DFT results

When the neutral point defect Ag_{Cu} in TiAgCu4 [F-43m] (cell size N_atoms = 24) is calculated with optB86b-vdW, the N(E) within ~0.4 eV of E_F is 0.621 states/eV per atom. When the neutral point defect W_{Co} in WCoPt [Imm2] (cell size N_atoms = 27) is calculated with HSE06, the N(E) within ~0.4 eV of E_F is 0.519 states/eV per atom. When the point defect Nb_{Sc} in Sc2C [P-3m1] (1 in every 18 substituted) is calculated with r2SCAN, the N(E) within ~0.4 eV of E_F is 0.771 states/eV per atom. When Fe2S3 [R-3c] is calculated with LDA, the N(E) within ~0.4 eV of E_F is 0.741 states/eV per atom. We ran r2SCAN on the point defect Pb_{Mg} in Mg2Au9Ag [P4/mmm] (1 in every 4 substituted) and found that its N(E) within ~0.4 eV of E_F is 0.294 states/eV per atom. When the neutral point defect N_{i} in Pt2Pd3Cu [P4/mmm] (cell size N_atoms = 54) is calculated with r2SCAN, the N(E) within ~0.4 eV of E_F is 1.166 states/eV per atom. When the neutral point defect Pt_{Pd} in Hf2Pt3Pd3 [P63/mmc] (cell size N_atoms = 32) is calculated with PBEsol, the N(E) within ~0.4 eV of E_F is 0.176 states/eV per atom. We ran rev-vdW-DF2 on Ti6TeSe5 [Cmm2] (remark: doubtful: it relaxed to a cell whose proportions differ from the given one's by over 8%) and found that its N(E) within ~0.4 eV of E_F is 0.727 states/eV per atom and its E_mix (ref. TiTe and TiSe, both P4/nmm) is 7.549 meV/atom.